First-principles data

hydrolytic cleavage of the silicon–tin bond of the SiGeSn model compound SiH<sub>2</sub>(OH)-SnH<sub>3</sub> by H2O in an aqueous medium, +3 explicit H2O, pure H2O, direct, no adduct by r2SCAN-D4/SMD//B3LYP-D4 (remark: this method missed its lab check) => Gibbs energy barrier at 25 °C (largest rise from the reactants or any minimum reached first) 43.6 kJ/mol, log10 of the Eyring rate per bond in s⁻¹ (25 °C, in pure water) 5.1